When full-Heusler MnNi2Al (110) (6.1 Å film) is calculated with CHGNet 0.3.0 (machine-learned potential), the surface energy is 1.2 J/m2. When Hg3Zn3TeS2Se3 (P31m) is calculated with Stillinger-Weber (force field), the bulk modulus is 66 GPa. When the neutral tantalum vacancy in Ta4GeC3 (P-43m) (64-atom cell) is calculated with TPSS, the density of states within about 0.4 eV of the Fermi level is 0.423 states/eV per atom. When β-Ge3N4 (0001) (P63/m) (7.8 Å film) is calculated with PBE+D3 (remark: doubtful: it includes the strain energy of another functional's geometry), the surface energy is 2.1 J/m2. We ran PBE+D3(BJ) on ε-GaTe and found that its lattice constant a is 4.086 Å and its lattice constant c is 16.49 Å. Experiment gives Pd3Pb (Pm-3m) a = 4.02 Å (synthetic) and a density of 13.32 g/cm³ (synthetic). We ran DFT (LDA) on Pd3Pb (Pm-3m) and found that its lattice constant a is 4.005 Å, its density is 13.60 g/cm³, its mean distance to the nearest neighbour is 2.832 Å and its mean distance from Pb to its 12 nearest neighbours is 2.832 Å. We ran PET-OMAD-S (machine-learned potential) on AuCuAl4 (I422) (remark: without LO-TO splitting) and found that its highest zone-center phonon frequency is 298 cm-1. When a sheet of MoSeTe (Cm) (1 layer) is calculated with DFT (LDA), the theoretical band gap is 1.3 eV. We ran r2SCAN+SOC on a neutral Ta vacancy in theta-TaN (P-6m2) (36-atom cell) and found that its density of states within about 0.4 eV of the Fermi level is 0.161 states/eV per atom. When Cl substituting for O (site 3 of 4) in ZrHf3O8 (P2/m) (1 in 16) is calculated with r2SCAN+rVV10 (remark: doubtful: it includes the strain energy of another functional's geometry), the substitution energy is 4.7 eV. We ran DFT (PBEsol) on the neutral silicon vacancy (site 3 of 4) in ordered Sn0.2Si0.8C (Cm) (30-atom cell) and found that its mean outward shift of the defect site's first shell of neighbours is 0.220 Å and its largest shift of a host atom is 0.242 Å. In experiments on Fe0.6Ni0.4 (alloy, Fm-3m), the ordered moment is 2.44 μB (polycrystal, for Fe, 298 K, disordered, neutron scattering). When Fe3Ni2 (C2/m) is calculated with DFT (LDA), the density of states within about 0.4 eV of the Fermi level is 1.099 states/eV per atom, the spin polarisation near the Fermi level is -46.98 % and the largest spin moment on one atom is 2.604 μB.